First-principles data

r²SCAN+rVV10 predicts that FeIn₂Te₄ (I4̄) has a sizes of spin moments (with spin-orbit coupling, Fe) of 3.33 μB.
r²SCAN+rVV10 predicts that Cs₂TaI₄Br₂ (C2/m) has a sizes of spin moments (with spin-orbit coupling, Ta) of 0.56 μB.
r²SCAN+U predicts that CuZn₂WO₆ (P2₁/c) has a sizes of spin moments (with spin-orbit coupling, Cu) of 0.69 μB.
r²SCAN predicts that Mn2CoNi2PtAl2 (P-4m2) has a sizes of spin moments (with spin-orbit coupling, Mn) of 3.63 μB, a sizes of spin moments (with spin-orbit coupling, Co) of 1.54 μB, a sizes of spin moments (with spin-orbit coupling, Pt) of 0.26 μB and a net spin moment (with spin-orbit coupling) of 10.40 μB per formula unit.
r²SCAN+U predicts that BaCoSbO5 (C2/c) has a sizes of spin moments (with spin-orbit coupling, Co) of 2.84 μB.
r²SCAN+rVV10 gives VSbS₄ (C2/m) a sizes of spin moments (with spin-orbit coupling, V) of 1.48 μB.
r²SCAN predicts that Ra₂CmTaO₆ (Fm3̄m) has a sizes of spin moments (with spin-orbit coupling, Cm) of 6.16 μB and a net spin moment (with spin-orbit coupling) of 6.83 μB per formula unit.
r²SCAN predicts that NiRh₂Te₄ (C2/m) has a sizes of spin moments (with spin-orbit coupling, Ni) of 0.53 μB.
r²SCAN+U predicts that Fe₂ScOsO₈ (Cmmm) has a sizes of spin moments (with spin-orbit coupling, Fe) of 3.86 μB and a sizes of spin moments (with spin-orbit coupling, Os) of 0.36 μB.
r²SCAN predicts that WCrP2 (Pmc21) has a sizes of spin moments (with spin-orbit coupling, Cr) of 1.84 μB.
r²SCAN gives Hf₃Fe₂Si₃ (Cmcm) a sizes of spin moments (with spin-orbit coupling, Fe) of 1.85 μB.
r²SCAN+rVV10 predicts that MgCdMnTe₃ (P3m1) has a sizes of spin moments (with spin-orbit coupling, Mn) of 4.39 μB.
r²SCAN gives PuCoBC (P4/nmm) a sizes of spin moments (with spin-orbit coupling, Pu) of 3.61 μB and a net spin moment (with spin-orbit coupling) of 3.92 μB per formula unit.
r²SCAN+U gives RaMn₂Cm₂O₇ (I4/mmm) a sizes of spin moments (with spin-orbit coupling, Mn) of 3.50 μB and a sizes of spin moments (with spin-orbit coupling, Cm) of 6.10 μB.
r²SCAN predicts that Ba₂BiMgO₆ (Fm3̄m) has a sizes of spin moments (with spin-orbit coupling, O) of 0.17 μB and a net spin moment (with spin-orbit coupling) of 1.00 μB per formula unit.
r²SCAN+U+rVV10 predicts that MnGa₂I₈ (C2/m) has a sizes of spin moments (with spin-orbit coupling, Mn) of 4.61 μB.
r²SCAN gives Li₃PuSb₂ (P3̄m1) a sizes of spin moments (with spin-orbit coupling, Pu) of 4.85 μB.
r²SCAN+rVV10 predicts that US₄Cl (P1̄) has a sizes of spin moments (with spin-orbit coupling, U) of 1.11 μB.
r²SCAN predicts that CuMnSn₂Se₅ (Cmc2₁) has a sizes of spin moments (with spin-orbit coupling, Mn) of 3.71 μB and a net spin moment (with spin-orbit coupling) of 3.09 μB per formula unit.
r²SCAN+rVV10 predicts that V₂MoTe₂Se₄ (P3m1) has a sizes of spin moments (with spin-orbit coupling, V) of 1.11 μB.
r²SCAN predicts that Sc₄ZnC₂Bi (P6̄m2) has a sizes of spin moments (with spin-orbit coupling, Zn) of 0.17 μB.
r²SCAN+rVV10 gives Li₂Sr₂UTe₅ (C2/m) a sizes of spin moments (with spin-orbit coupling, U) of 2.06 μB.
r²SCAN gives Ra2AcOsO6 (Fm-3m) a sizes of spin moments (with spin-orbit coupling, Os) of 1.33 μB.
r²SCAN predicts that Tl₃Cu₄USe₆ (P2₁/c) has a sizes of spin moments (with spin-orbit coupling, U) of 1.35 μB.
r²SCAN predicts that K₂Am₂Ti₃O₁₀ (Fmm2) has a sizes of spin moments (with spin-orbit coupling, Am) of 5.42 μB and a net spin moment (with spin-orbit coupling) of 11.68 μB per formula unit.
r²SCAN predicts that Hf₃Co₂Ru (P4/mmm) has a sizes of spin moments (with spin-orbit coupling, Hf) of 0.12 μB, a sizes of spin moments (with spin-orbit coupling, Co) of 1.46 μB and a net spin moment (with spin-orbit coupling) of 1.98 μB per formula unit.
r²SCAN+rVV10 gives RbNa₂NpBr₆ (R3) a sizes of spin moments (with spin-orbit coupling, Np) of 3.64 μB and a net spin moment (with spin-orbit coupling) of 3.88 μB per formula unit.
r²SCAN+U predicts that Ac₂ZnMnO₆ (C2/m) has a sizes of spin moments (with spin-orbit coupling, Mn) of 2.62 μB.
r²SCAN predicts that NaAmP₂S₆ (P1̄) has a sizes of spin moments (with spin-orbit coupling, Am) of 5.68 μB and a net spin moment (with spin-orbit coupling) of 5.84 μB per formula unit.
r²SCAN gives Ti₃Ni₂IrAl₃ (P6̄2m) a sizes of spin moments (with spin-orbit coupling, Ti) of 0.28 μB, a sizes of spin moments (with spin-orbit coupling, Ni) of 0.26 μB and a net spin moment (with spin-orbit coupling) of 1.68 μB per formula unit.
r²SCAN predicts that Cs₂CuPu₃O₁₂ (C2/m) has a sizes of spin moments (with spin-orbit coupling, Cu) of 0.60 μB.
r²SCAN+rVV10 predicts that Sb₃Br₂F₁₆ (C2/c) has a sizes of spin moments (with spin-orbit coupling, Br) of 0.25 μB and a net spin moment (with spin-orbit coupling) of 0.94 μB per formula unit.